First-principles data

compound	space group	system	lab value	functional	remark	result
AgAlS2	P3m1, No. 156	-	AgAlS2 (chalcopyrite, I-42d): band gap = 3.13 eV	HSE06 hybrid DFT	-	theoretical minimum direct band gap 2.98 eV
K2U2O7	Amm2, No. 38	NM calculation	-	r²SCAN+U	-	ρ 5.80 g/cm^3
CoMoO(PO4)	C2/c, No. 15	element: Mo	-	PBEsol+U+V (U and V by linear response)	-	energy gap at the PBEsol+U+V level 3.62 eV
Er2Al3C4	P63/mmc, No. 194	-	-	r2SCAN meta-GGA	4f levels left out	theoretical band gap E_g 0.00 eV